cubic PuPt₄Ge₁₂ (plutonium platinum germanide) [Im3̄, #204] by PBEsol → atomic volume 18.6 A^3/atom